LiIrAl2 [Fm-3m]; RPBE + Boltzmann transport with electron-phonon scattering (remark: the same calculation in r2SCAN missed its lab check); phonon-limited electrical resistivity at 295 K: 10.4 micro-ohm cm; carrier mean free path of the electrons at 295 K, as the ρλ product over the electron-phonon resistivity: 8.35 nm
hydroxylated monoclinic ZrO2(-111), with 4.5 bridging OH per nm², reaction OH* + MeSO3H → O3SMe* + H2O (surface group's replacement), 1.33 nm² cell; RPBE//r2SCAN+rVV10 (remark: not checked against measurements); pre-reaction adsorption energy, negative when bound: -0.38 eV
intermediate formed when WF6 undergoes gas-phase ligand exchange with Al(CH3)2Cl to yield WClF5 and Al(CH3)2F, singlet, both breaking and forming bonds present; ωB97X-D3(BJ); W-F internuclear distance for the bond broken in going from reactants to products: 2.08 Å; Mayer bond order of the reaction's scissile W–F bond: 0.48; Al-Cl internuclear distance for the bond broken in going from reactants to products: 2.30 Å; Mayer bond order of the reaction's scissile Al–Cl bond: 0.58; d(W–Cl) for the bond formed by the reaction: 2.56 Å; W-Cl MBO (bond formed on reaction): 0.62
asymmetric 45.0° grain boundary (4 -4 1)/(-1 -14 10) (Σ99) in CsCl-type RuAl; DFT (r2SCAN) (remark: not checked against measurements); grain-boundary energy γ_GB: 1.79 J/m^2